Computed values

Calculations on a Hf atom (bonded to 1 F at 1.95 Å and 5 O at 1.98 to 2.40 Å; bonded to the added F; 0.6 Å into the amorphous HfO2 from the interface) at an O vacancy with added 2 F (charge 0; 1.4 Å into the amorphous InGa3Zn2O8 from the interface) in a stack of amorphous HfO₂/amorphous InGa₃Zn₂O₈ heterostructure with r2SCAN ΔSCF on HSE06 geometries (remark: atoms' shifts narrowly missed their lab check; one small model of the interface; includes a wider rearrangement of the stack; the frozen core made Hf's shifts 21% too large in test molecules) yield a Hf 4f binding energy shift relative to the average inside the defect-free amorphous HfO₂ of 0.27 eV. Calculations on Ga on Si's site next to interstitial F in 4H-SiC [P63mc] (4H polytype, charge -1, spin 1/2, on the hexagonal site of Si, about C1 symmetry, nucleus: C with 4 Si at 1.88 to 1.89 Å, 2.81 Å from the atom with the most spin) with HSE (remark: this charge is never the stable one) yield a ¹³C hyperfine tensor eigenvalue with the smallest absolute value of 16.5 MHz, a ¹³C hyperfine principal value A_2 (intermediate in magnitude) of 16.7 MHz, a principal ¹³C hyperfine coupling constant of largest magnitude of 33.4 MHz and a part of the ¹³C hyperfine constant a_iso due to core-electron spin polarization of -5.67 MHz. Calculations on Fe_Ir in IrSi [No. 62] with r²SCAN yield a net Bader charge of iron of 0.35 e, a local magnetic moment on Fe of 2.47 μ_B, a defect relaxation volume of -1.4 Å3, a nearest Fe–Si separation of 2.41 Å and a nearest Fe–Ir separation of 2.69 Å. Calculations on the removal of one surface atom as InCl3(g) on bixbyite-type In₂O₃(111) with 6.8 HCl per nm² adsorbed on the clean surface (1.78 nm² cell) with r2SCAN+rVV10 (remark: not checked against measurements; a rebuilt layer, which a real surface needn't reach; an upper bound) yield a removal energy of the most easily removed site found, with surface species providing any ligands of 2.17 eV. With PBEsol ΔSCF on r2SCAN+rVV10 geometries, we obtain for a surface Ti atom (bonded to 5 O, and to S of the adsorbate; 2.6 Å below the adsorbate-free surface's top heavy atom) beside intact adsorbed EtSH on chlorinated rutile TiO2(110), with 2.6 terminal Cl and 2.6 bridging Cl per nm² (coverage 0.87 per nm²) (remark: its lab check passed, but had no case like this; its calibration, in a metal, may not carry over; less sure, as electrons probably drifted into a level that the hole pulls down; less sure for a transition metal in a compound) a Ti 2p3/2 core-level binding energy (CLBE, from the surface's pre-adsorption vacuum level, aligned to one measured peak) of 463.68 eV. With LAK ΔSCF on r2SCAN geometries, we obtain for an O atom (of a hydroxyl; neighbours In at 2.24 Å (which has 6 O), In at 2.42 Å (5 O), In at 2.51 Å (5 O); H at 0.971 Å; 0.97 Å from the defect) at an O vacancy holding two H (charge +2; as one H on metal and a hydroxyl; the missing O was bonded to 3 In; nearest metals In at 2.0 Å, In at 2.3 Å, In at 2.7 Å, Zn at 2.8 Å and In at 3.5 Å) in a-InZnO (In:Zn = 5:1) (remark: a learned potential made the glass; without the cell's charged background, about 0.2 eV higher per unit of positive charge) a ΔE_B(O 1s) with respect to the pristine-film O average of 1.84 eV. With r2SCAN on HSE06 geometries, we obtain for the La_Zr–Y_Zr complex in m-O₂Zr (charge -1, spin 1/2, about C1 symmetry, nucleus: Zr with 7 O at 2.05 to 2.25 Å, 3.07 Å from the atom with the most spin) (remark: this charge is never the stable one; the isotropic part is numerically unsure by about 3 MHz; the isotropic part lacks core polarization; in a test radical the isotropic part was over 25% off the all-electron value) an isotropic ⁹¹Zr HFCC of 3.93 MHz. Calculations on the (213̄1) twin boundary in hcp Ru with Ni solute (substituting on the most open Ru site, one solute atom per 0.93 nm²) with r²SCAN (remark: this method missed its lab check) yield a solute binding energy relative to a substitutional site in bulk Ru, negative if bound of -0.12 eV.